Calculated properties

Q: What does rVV10 give for neutral antisite sulfur on the selenium sublattice (site 2 of 3) in Hf2S5Se3Ta2 (P3m1) (36-site supercell, all Δμ = 0 relative to the elemental phases)?
A: The E_form is -0.71 eV.

Q: What does DFT-r2SCAN give for a neutral Cd interstitial in Cd4Al6O12Te (I-43m) (46-atom cell, from the pure elements)?
A: The E_form is 2.29 eV.

Q: What does r²SCAN+D3(BJ)-ATM give for neutral antisite sulfur on the titanium sublattice (site 2 of 2) in ordered Zr0.2Ti0.8S2 (P-3m1) (45-site supercell, all Δμ = 0 relative to the elemental phases)?
A: The E_form is 5.84 eV.

Q: What does optB88-vdW give for a neutral Sb vacancy in Sr2SbSnAs (P-1) (30-atom cell, from the pure elements) (remark: doubtful: it includes the strain energy of another functional's geometry)?
A: The E_form is 1.47 eV.

Task: estimate the optPBE-vdW result for a neutral interstitial oxygen atom in Bi5La8Si (I-4) (28-site supercell, all Δμ = 0 relative to the elemental phases) (remark: doubtful: it includes the strain energy of another functional's geometry).
Answer: E_form -4.96 eV

Q: What does DFT-r2SCAN give for a neutral chromium vacancy in TaMo2CrN2 (tantalum molybdenum chromium nitride) (P4mm) (24-site supercell, all Δμ = 0 relative to the elemental phases)?
A: The E_form is 1.22 eV.

Q: What does DFT-HSE06 give for neutral interstitial magnesium in Sr-Mg-Zn compound SrMg6Zn4 (P-6m2) (33-site supercell, all Δμ = 0 relative to the elemental phases) (remark: doubtful: it includes the strain energy of another functional's geometry)?
A: The E_form is 1.98 eV.

Task: estimate the DFT-HSE06 result for a neutral Ba-on-Ca antisite in Ba5Ca (Amm2) (36-atom cell, Ca-rich) (remark: doubtful: it includes the strain energy of another functional's geometry).
Answer: E_form -0.03 eV

Q: What does PET-OMAD-S (machine-learned potential) give for a neutral Al vacancy in SrPd2Al (P63/mmc) (32-atom cell, from the pure elements)?
A: The E_form is 2.49 eV.

Task: estimate the DFT-PBEsol result for neutral antisite aluminum on the platinum sublattice (site 1 of 2) in Pt-Cu-Al compound Pt3Cu2Al10 (C2/m) (45-site supercell, all Δμ = 0 relative to the elemental phases) (remark: doubtful).
Answer: E_form 2.85 eV

Task: estimate the DFT-r2SCAN result for a neutral gallium vacancy (site 3 of 3) in AsGaInP (Pm) (24-site supercell, all Δμ = 0 relative to the elemental phases) (remark: doubtful).
Answer: E_form 4.18 eV

Task: estimate the DFT-PBEsol result for a neutral Mo vacancy in MoIr2Al8 (Immm) (44-atom cell, from the pure elements).
Answer: E_form 1.07 eV